First-principles data

Cu2SnS3 [#36] / r2SCAN meta-GGA / Vzz at the Cu nucleus 3.17 ×10²¹ V/m² / (Vxx − Vyy)/Vzz at the Cu site 0.10 / absolute value of the nuclear quadrupole coupling constant of copper 16.9 MHz / highest-frequency Cu NQR line 8.46 MHz / Vzz at the Sn nucleus -11.5 ×10²¹ V/m² / (Vxx − Vyy)/Vzz at the Sn site 0.72
Nb3WMo [#12] / r2SCAN meta-GGA / hyperbolic bandwidth 0.00 eV / absorptive part ε2 of the interband dielectric function averaged from 800 to 2500 nm 37
MgPd5P [P4/mmm] / r2SCAN meta-GGA / G 61.2 GPa / Young's modulus 163 GPa / Poisson's ratio 0.33 / ρ 9.25 g/cm³ / bulk modulus 159 GPa / universal anisotropy index A^U 0.68
Bi2NiRhO6 [P21/c] / r2SCAN+U / Vzz at the Bi nucleus -9.55 ×10²¹ V/m² / (Vxx − Vyy)/Vzz at the Bi site 0.40 / absolute value of the nuclear quadrupole coupling constant of bismuth 97.5 MHz / highest-frequency Bi NQR line 16.0 MHz / Vzz at the Ni nucleus -1.54 ×10²¹ V/m² / (Vxx − Vyy)/Vzz at the Ni site 0.88
La3Cu2Ga7 [#166] / r2SCAN meta-GGA / volume 19.5 Å^3/atom
MnNbS4 [#12] / r2SCAN+rVV10 / elastic modulus c44 32.6 GPa / elastic modulus c55 25.4 GPa / elastic modulus c66 22.4 GPa / elastic modulus c15 -5.0 GPa / elastic modulus c25 -3.7 GPa / elastic modulus c35 -25.8 GPa
Cs5Bi2At [#140] / r2SCAN+rVV10 / 6p orbital population per At atom (occupied states) 5.7 / centroid of the occupied At 6p PDOS (E_VBM = 0) -3.81 eV
Sb2TeS2 [R3m] / r2SCAN+rVV10 / effective mass of holes in the a–b plane 0.40 m_0 / m*h,∥c 0.34 m_0
Zr2Ni2In [P4/mbm] / r2SCAN meta-GGA / B0 139 GPa
Y2MgHfO6 [P21/c] / r2SCAN shifted to the HSE06 gap / n(0) 1.95 / high-frequency dielectric constant ε∞ 3.81 / real refractive index (589 nm) 1.98 / birefringence Δn at long wavelengths 0.046 / birefringence at 589 nm 0.049 / Abbe no. 49
LiSi2N3 [Cmc21] / r2SCAN meta-GGA / average QTAIM atomic volume of Li 3.1 Å^3 / average QTAIM atomic volume of Si 3.1 Å^3 / average QTAIM atomic volume of N 16.2 Å^3
C18H16N2 [#2] / r2SCAN+rVV10 / average C Bader charge 0.05 e / average H Bader charge 0.05 e / average N Bader charge -0.85 e
La7PdCl12 [#2] / r2SCAN+rVV10 / effective density of states in the valence band at 300 K 9.1e+19 per cm³ / separation of the two highest valence bands in the VBM spin channel 0.03 eV / energy spacing ΔE between the α- and β-spin valence-band tops 0.09 eV
SrCaGa4O8 [Imm2] / r2SCAN meta-GGA / E_above_hull 12 meV/atom / atomization energy per atom 5.16 eV per atom / ρ 4.70 g/cm³
Rb5LaO4 [Pmmn] / r2SCAN+rVV10 / m*h,∥c 2.8 m_0 / hole effective mass along the a axis 4.0 m_0 / hole mass along the b-axis 4.7 m_0
V2Br5Cl [#1] / HSE06 hybrid DFT / calculated smallest direct gap 2.63 eV